Q: What does PBEsol on r2SCAN geometries give for an extra Cu atom in amorphous Ta4N5 (relaxed from the largest voids, mean over sites) (remark: the same calculation in r2SCAN missed its lab check; a learned potential made the glass; the glass settled further at some sites; an estimate, as the glass settled further at some sites; single hops understate the barrier to diffusion)?
A: The E_sol at the TS of the minimum-barrier hop (vs. bulk Cu) is 1.91 eV.

Task: estimate the PBEsol on r2SCAN geometries result for Y_i in amorphous Cu₅₀Ta₅₀ (relaxed from the largest voids, mean over sites) (remark: not checked against measurements; a learned potential made the glass; other atoms move most in some hops).
Answer: E_sol at the TS of the minimum-barrier hop (vs. bulk Y) 2.58 eV

Q: What does RPBE on r2SCAN geometries give for an extra Pd atom in amorphous W4N (relaxed from the largest voids, mean over sites) (remark: the same calculation in r2SCAN missed its lab check; a learned potential made the glass; some hops end in hardly any well; an estimate, as the glass settled further at some sites; single hops understate the barrier to diffusion)?
A: The E_sol at the TS of the minimum-barrier hop (vs. bulk Pd) is 2.65 eV.